Computed values

intermetallic Ta5W in P-1, no. 2 | DFT-PBEsol | lattice parameter a: 3.236 Å | b-axis lattice constant: 5.415 Å | unit-cell parameter c: 6.532 Å | ρ: 17.44 g cm⁻³ | average nearest-neighbor distance: 2.786 Å | mean bond length at the W site for 8-fold coordination: 2.783 Å
Ga5AlP6 in P3m1 | DFT-r2SCAN | lattice parameter a: 3.858 Å | unit-cell parameter c: 18.90 Å | ρ: 3.826 g cm⁻³ | average nearest-neighbor distance: 2.361 Å
scandium tungsten oxide (ScWO4) in Cmmm, no. 65 | DFT-r2SCAN | lattice parameter a: 6.672 Å | b-axis lattice constant: 6.951 Å | unit-cell parameter c: 3.022 Å | ρ: 6.939 g cm⁻³ | average nearest-neighbor distance: 1.977 Å
RbAg3Te2 in P-3m1 | DFT-r2SCAN | lattice parameter a: 5.915 Å | unit-cell parameter c: 7.244 Å | ρ: 5.025 g cm⁻³ | average nearest-neighbor distance: 2.859 Å
magnesium metastannate in P21/m, no. 11, -2.4% [010] uniaxial strain | DFT-HSE06 | lattice parameter a: 5.430 Å | b-axis lattice constant: 3.158 Å | unit-cell parameter c: 7.873 Å | ρ: 4.927 g cm⁻³ | average nearest-neighbor distance: 1.995 Å | minimum distance from Sn to its nearest neighbors: 2.004 Å
Pb2Bi2STe4 in R3m, no. 160 | r2SCAN+rVV10 | lattice parameter a: 4.366 Å | unit-cell parameter c: 54.92 Å | ρ: 7.555 g cm⁻³ | average nearest-neighbor distance: 3.009 Å
lanthanum gold oxide (LaAuO2) in R-3m, no. 166, under an applied pressure of 8 GPa | DFT-r2SCAN | lattice parameter a: 3.779 Å | unit-cell parameter c: 17.61 Å | ρ: 8.416 g cm⁻³ | average nearest-neighbor distance: 2.076 Å | minimum distance from La to its nearest neighbors: 2.384 Å | longest La–X distance (X = first-shell neighbor): 2.384 Å
intermetallic PdPt5Cu2 in I4/mmm, no. 139 | DFT-r2SCAN | lattice parameter a: 5.457 Å | unit-cell parameter c: 7.716 Å | ρ: 17.47 g cm⁻³ | average nearest-neighbor distance: 2.728 Å
SnSiO4 in I-4, no. 82 | DFT-HSE06 | lattice parameter a: 5.315 Å | unit-cell parameter c: 7.834 Å | ρ: 3.164 g cm⁻³ | average nearest-neighbor distance: 1.672 Å | minimum distance from O to its nearest neighbors: 1.621 Å | longest O–X distance (X = first-shell neighbor): 1.621 Å
SrCa3Ge4 in Cm, -2% uniaxial strain along [100] | DFT-r2SCAN | lattice parameter a: 9.058 Å | b-axis lattice constant: 8.137 Å | unit-cell parameter c: 5.964 Å | ρ: 4.070 g cm⁻³ | average nearest-neighbor distance: 2.852 Å | minimum distance from Ge to its nearest neighbors: 2.585 Å
intermetallic Sc2TiPd3 in P2/m, no. 10 | DFT-r2SCAN | lattice parameter a: 4.532 Å | b-axis lattice constant: 3.231 Å | unit-cell parameter c: 7.450 Å | ρ: 7.298 g cm⁻³ | average nearest-neighbor distance: 2.708 Å | mean bond length at the Ti site for 8-fold coordination: 2.702 Å
lunar caustic in R-3c, no. 167 | DFT-HSE06 | lattice parameter a: 5.224 Å | unit-cell parameter c: 17.70 Å | ρ: 4.045 g cm⁻³ | average nearest-neighbor distance: 1.498 Å [observed: a = 5.203, c = 17.045 Å (calcite type (NaNO3 structure), hexagonal cell, 437 K); AgNO3 (orthorhombic, Pbca): density 4352 kg/m³, or 4.352 g/cm³ (293 K)]